| compound | space group | theory | mean electron effective mass [m_e] |
|---|---|---|---|
| orthorhombic BaCaGa4O8 | No. 44 | r²SCAN | 0.38 |